crystal	system	theory	remark	result
amorphous Y2O3	one Ar atom	rev-vdW-DF2 on r²SCAN+rVV10 geometries	not checked against measurements; a learned potential made the glass	solution energy at the lowest site (from the free gas, negative if bound, median over 5 cells) 1.20 eV
OH-containing amorphous SiO₂ (OH/Si molar ratio 1/6, cell composition Si₃₆O₇₅H₆)	one Cl2 molecule	rev-vdW-DF2 on r²SCAN+rVV10 geometries	not checked against measurements; the glass is a bond-switching model	solution energy at the lowest site (from the free gas, negative if bound, median over 5 cells) -0.49 eV
normal-density amorphous SiO₂ generated by bond switching	one Xe atom	r²SCAN on r²SCAN+rVV10 geometries	not checked against measurements; the glass is a bond-switching model	solution energy at the lowest site (from the free gas, negative if bound, median over 5 cells) 0.08 eV
glassy MgAl₂O₄	one N2 molecule	r²SCAN on r²SCAN+rVV10 geometries	not checked against measurements; a learned potential made the glass; in some cells the gas is partly an ion, which semilocal DFT favours	solution energy at the lowest site (from the free gas, negative if bound, median over 5 cells) 1.25 eV
amorphous MgSiO3	one N2 molecule	r²SCAN+rVV10	not checked against measurements; a learned potential made the glass	solution energy at the lowest site (from the free gas, negative if bound, median over 5 cells) 0.25 eV; solution energy at the lowest site with zero-point energy (from the free gas, negative if bound, median over 5 cells) 0.32 eV
glassy Hf₂Si₂O₅N₂	one triplet O2 molecule	r²SCAN+rVV10	not checked against measurements; a learned potential made the glass; the search can miss sites where the gas takes an electron or reacts; in some cells the gas is partly an ion, which semilocal DFT favours, or some of the gas's spin passes to the glass	solution energy at the lowest site (from the free gas, negative if bound, median over 5 cells) 0.00 eV; solution energy at the lowest site with zero-point energy (from the free gas, negative if bound, median over 5 cells) 0.06 eV
Si-rich a-SiN:H with 13 at.% H (Si₅₂N₅₆H₁₆ model)	one H2 molecule	r²SCAN+rVV10	not checked against measurements; the glass is a bond-switching model	solution energy at the lowest site (from the free gas, negative if bound, median over 5 cells) -0.11 eV; solution energy at the lowest site with zero-point energy (from the free gas, negative if bound, median over 5 cells) -0.04 eV
amorphous Sc2O3	one He atom	r²SCAN+rVV10	not checked against measurements; a learned potential made the glass	solution energy at the lowest site (from the free gas, negative if bound, median over 5 cells) 0.46 eV; solution energy at the lowest site with zero-point energy (from the free gas, negative if bound, median over 5 cells) 0.52 eV
glassy La₂Si₂O₇	one N2 molecule	r²SCAN on r²SCAN+rVV10 geometries	not checked against measurements; a learned potential made the glass; in some cells a lower site may be missing	solution energy at the lowest site (from the free gas, negative if bound, median over 5 cells) 0.61 eV